Calculations on Hf2NbIn (space group P4/mmm) with r²SCAN yield a permittivity at 633 nm (ε1) of 5.9 and a permittivity at 633 nm (ε2) of 18. Calculations on Ta3IrAl2C (space group Fd-3m) with r²SCAN yield a permittivity at 633 nm (ε1) of 0.33 and a permittivity at 633 nm (ε2) of 21. Calculations on La3Pt2Ge4 (space group C2/m) with r²SCAN yield a permittivity at 633 nm (ε1) of 0.96 and a permittivity at 633 nm (ε2) of 17. Calculations on Pd2B (space group Pnnm) with r²SCAN yield a permittivity at 633 nm (ε1) of 5.4 and a permittivity at 633 nm (ε2) of 11. Calculations on Rh5CuZn6 (space group Immm) with r²SCAN yield a permittivity at 633 nm (ε1) of -3.4 and a permittivity at 633 nm (ε2) of 21. With r²SCAN+rVV10, we obtain for Pb2BiAuTe2S3 (space group Pmmn) a permittivity at 633 nm (ε1) of 15 and a permittivity at 633 nm (ε2) of 8.0. With r²SCAN, we obtain for Ru5Ir (space group P-62m) a permittivity at 633 nm (ε1) of 9.1 and a permittivity at 633 nm (ε2) of 55. With r²SCAN, we obtain for VFeRh2 (space group P4/mmm) a permittivity at 633 nm (ε1) of 8.0 and a permittivity at 633 nm (ε2) of 49.